DFT results

We ran r2SCAN on RhBO3 (R-3c) (temperature: 300, grain: 20) and found that its κL along the highest-κ direction at room temperature (r2SCAN, BTE) is 65.60 W/(m·K), its lowest directional κL at room temperature (r2SCAN, phonon BTE) is 58.11 W/(m·K), its ratio of κL in the most conductive direction to that in the least conductive at room temperature (Boltzmann transport, r²SCAN) is 1.13, its average lattice thermal conductivity κL at room temperature without isotope scattering (Boltzmann transport equation, r2SCAN) is 63.41 W/(m·K), its mean phonon Γ/ω at room temperature (r2SCAN BTE) is 0.6 % and its off-diagonal fraction κOD/κL at room temperature (BTE, r2SCAN) is 1 %. When Cs2Cu2TiTe4 (C222) (temperature: 300) is calculated with r²SCAN+rVV10, the κL along the highest-κ direction at room temperature (r2SCAN, BTE) is 1.56 W/(m·K), the lowest directional κL at room temperature (r2SCAN, phonon BTE) is 1.07 W/(m·K), the ratio of κL in the most conductive direction to that in the least conductive at room temperature (Boltzmann transport, r²SCAN) is 1.45, the average lattice thermal conductivity κL at room temperature without isotope scattering (Boltzmann transport equation, r2SCAN) is 1.37 W/(m·K), the mean phonon Γ/ω at room temperature (r2SCAN BTE) is 1.8 % and the off-diagonal fraction κOD/κL at room temperature (BTE, r2SCAN) is 5 %. We ran r2SCAN on orthorhombic RuTe2 (temperature: 300) and found that its κL along the highest-κ direction at room temperature (r2SCAN, BTE) is 26.33 W/(m·K), its r2SCAN phonon thermal conductivity κph in the direction of poorest heat conduction at room temperature is 21.17 W/(m·K), its κL,max/κL,min (r2SCAN, 300 K) is 1.2, its average lattice thermal conductivity κL at room temperature without isotope scattering (Boltzmann transport equation, r2SCAN) is 26.80 W/(m·K), its mean phonon Γ/ω (r2SCAN, 300 K) is 0.2 % and its off-diagonal fraction κOD/κL at room temperature (BTE, r2SCAN) is 0.0 %. When BiSbO3 (P21/c) (temperature: 300) is calculated with r2SCAN, the κL along the highest-κ direction at room temperature (r2SCAN, BTE) is 1.72 W/(m·K), the lowest directional κL at room temperature (r2SCAN, phonon BTE) is 0.95 W/(m·K), the ratio of κL in the most conductive direction to that in the least conductive at room temperature (Boltzmann transport, r²SCAN) is 1.80, the average lattice thermal conductivity κL at room temperature without isotope scattering (Boltzmann transport equation, r2SCAN) is 1.43 W/(m·K), the mean phonon Γ/ω (r2SCAN, 300 K) is 4.0 % and the wave-like tunneling fraction of the lattice thermal conductivity at room temperature calculated with r2SCAN is 23 %. When GaHgLiF6 (P-31c) (temperature: 300) is calculated with r2SCAN, the κL along the highest-κ direction at room temperature (r2SCAN, BTE) is 2.67 W/(m·K), the lowest directional κL at room temperature (r2SCAN, phonon BTE) is 2.48 W/(m·K), the ratio of κL in the most conductive direction to that in the least conductive at room temperature (Boltzmann transport, r²SCAN) is 1.08, the average lattice thermal conductivity κL at room temperature without isotope scattering (Boltzmann transport equation, r2SCAN) is 2.55 W/(m·K), the mean phonon Γ/ω (r2SCAN, 300 K) is 5.4 % and the wave-like tunneling fraction of the lattice thermal conductivity at room temperature calculated with r2SCAN is 19 %. We ran r2SCAN on ULi2O4 (C2/m) (temperature: 300) and found that its κL along the highest-κ direction at room temperature (r2SCAN, BTE) is 24.52 W/(m·K), its r2SCAN phonon thermal conductivity κph in the direction of poorest heat conduction at room temperature is 6.04 W/(m·K), its κL,max/κL,min (r2SCAN, 300 K) is 4.1, its average lattice thermal conductivity κL at room temperature without isotope scattering (Boltzmann transport equation, r2SCAN) is 13.11 W/(m·K), its mean phonon Γ/ω (r2SCAN, 300 K) is 2.3 % and its Γ_4ph/Γ_total of heat-carrying phonons at room temperature (r2SCAN, BTE) is 8 %. When Ca3PdO4 (C2/m) (temperature: 300) is calculated with r²SCAN+rVV10, the κL along the highest-κ direction at room temperature (r2SCAN, BTE) is 23.18 W/(m·K), the lattice thermal conductivity along the least conductive direction at room temperature (dispersion-corrected r2SCAN) is 6.50 W/(m·K), the ratio of the largest to the smallest principal lattice thermal conductivity at room temperature in r2SCAN with van der Waals interactions is 3.6, the average lattice thermal conductivity κL at room temperature without isotope scattering (Boltzmann transport equation, r2SCAN) is 13.35 W/(m·K), the average frequency-normalised phonon broadening at room temperature from r2SCAN including dispersion interactions is 1.3 % and the off-diagonal fraction κOD/κL at room temperature (BTE, r2SCAN) is 2 %. When Be2Li2AsP (P4/nmm) (temperature: 300) is calculated with r2SCAN, the κL along the highest-κ direction at room temperature (r2SCAN, BTE) is 9.09 W/(m·K), the r2SCAN phonon thermal conductivity κph in the direction of poorest heat conduction at room temperature is 2.51 W/(m·K), the κL,max/κL,min (r2SCAN, 300 K) is 3.6, the average lattice thermal conductivity κL at room temperature without isotope scattering (Boltzmann transport equation, r2SCAN) is 6.94 W/(m·K), the mean phonon Γ/ω at room temperature (r2SCAN BTE) is 2.5 % and the off-diagonal fraction κOD/κL at room temperature (BTE, r2SCAN) is 5 %. When AlRbSi2O6 (C2221) (temperature: 300) is calculated with r2SCAN, the κL along the highest-κ direction at room temperature (r2SCAN, BTE) is 1.77 W/(m·K), the lowest directional κL at room temperature (r2SCAN, phonon BTE) is 1.20 W/(m·K), the ratio of κL in the most conductive direction to that in the least conductive at room temperature (Boltzmann transport, r²SCAN) is 1.48, the mean phonon Γ/ω at room temperature (r2SCAN BTE) is 6.2 %, the off-diagonal fraction κOD/κL at room temperature (BTE, r2SCAN) is 41 % and the Γ_4ph/Γ_total of heat-carrying phonons at room temperature (r2SCAN, BTE) is 26 %. When RbNb(PO4)2 (C2/c) (temperature: 300) is calculated with r2SCAN, the κL along the highest-κ direction at room temperature (r2SCAN, BTE) is 1.38 W/(m·K), the average lattice thermal conductivity κL at room temperature without isotope scattering (Boltzmann transport equation, r2SCAN) is 1.00 W/(m·K), the Γ_4ph/Γ_total of heat-carrying phonons at room temperature (r2SCAN, BTE) is 29 % and the phonon mean-free-path at a normalised accumulated thermal conductivity of 0.5 at room temperature (Peierls–Boltzmann equation, r²SCAN) is 1.3 nm. When CsK2AuO2 (Pnnm) (temperature: 300) is calculated with r2SCAN, the κL along the highest-κ direction at room temperature (r2SCAN, BTE) is 0.90 W/(m·K), the lowest directional κL at room temperature (r2SCAN, phonon BTE) is 0.77 W/(m·K), the ratio of κL in the most conductive direction to that in the least conductive at room temperature (Boltzmann transport, r²SCAN) is 1.17, the average lattice thermal conductivity κL at room temperature without isotope scattering (Boltzmann transport equation, r2SCAN) is 0.82 W/(m·K), the wave-like tunneling fraction of the lattice thermal conductivity at room temperature calculated with r2SCAN is 22 % and the Γ_4ph/Γ_total of heat-carrying phonons at room temperature (r2SCAN, BTE) is 18 %. When tetragonal TlSe (I4/mcm) (temperature: 300) is calculated with r²SCAN+rVV10, the κL along the highest-κ direction at room temperature (r2SCAN, BTE) is 0.97 W/(m·K), the lowest directional κL at room temperature (r2SCAN, phonon BTE) is 0.37 W/(m·K), the ratio of κL in the most conductive direction to that in the least conductive at room temperature (Boltzmann transport, r²SCAN) is 2.61, the average lattice thermal conductivity κL at room temperature without isotope scattering (Boltzmann transport equation, r2SCAN) is 0.57 W/(m·K), the average frequency-normalised phonon broadening at room temperature from r2SCAN including dispersion interactions is 7.0 % and the relative coherence contribution to the lattice thermal conductivity at room temperature (dispersion-corrected r2SCAN) is 13 %. When GaZn2CuS4 (Pmn21) (temperature: 300) is calculated with r2SCAN, the κL along the highest-κ direction at room temperature (r2SCAN, BTE) is 15.57 W/(m·K), the average lattice thermal conductivity κL at room temperature without isotope scattering (Boltzmann transport equation, r2SCAN) is 15.23 W/(m·K), the Γ_4ph/Γ_total of heat-carrying phonons at room temperature (r2SCAN, BTE) is 14 % and the phonon mean-free-path at a normalised accumulated thermal conductivity of 0.5 at room temperature (Peierls–Boltzmann equation, r²SCAN) is 322.2 nm. We ran r2SCAN on La2O2Te (I4/mmm) (temperature: 300) and found that its κL along the highest-κ direction at room temperature (r2SCAN, BTE) is 9.61 W/(m·K), its lowest directional κL at room temperature (r2SCAN, phonon BTE) is 3.96 W/(m·K), its ratio of κL in the most conductive direction to that in the least conductive at room temperature (Boltzmann transport, r²SCAN) is 2.43, its average lattice thermal conductivity κL at room temperature without isotope scattering (Boltzmann transport equation, r2SCAN) is 7.86 W/(m·K), its mean phonon Γ/ω at room temperature (r2SCAN BTE) is 1.6 % and its off-diagonal fraction κOD/κL at room temperature (BTE, r2SCAN) is 1 %. We ran r2SCAN on Ge2ON2 (Cmc21) (temperature: 300) and found that its κL along the highest-κ direction at room temperature (r2SCAN, BTE) is 48.55 W/(m·K), its average lattice thermal conductivity κL at room temperature without isotope scattering (Boltzmann transport equation, r2SCAN) is 43.25 W/(m·K), its Γ_4ph/Γ_total of heat-carrying phonons at room temperature (r2SCAN, BTE) is 8 % and its phonon mean-free-path at a normalised accumulated thermal conductivity of 0.5 at room temperature (Peierls–Boltzmann equation, r²SCAN) is 228.9 nm. We ran r2SCAN on Cd4SrO5 (I4/m) and found that its κL along the highest-κ direction at room temperature (r2SCAN, BTE) is 4.93 W/(m·K), its phonon mean-free-path at a normalised accumulated thermal conductivity of 0.5 at room temperature (Peierls–Boltzmann equation, r²SCAN) is 62.5 nm, its average lattice thermal conductivity κL at room temperature without isotope scattering (Boltzmann transport equation, r2SCAN) is 4.71 W/(m·K) and its Γ_4ph/Γ_total of heat-carrying phonons at room temperature (r2SCAN, BTE) is 12 %.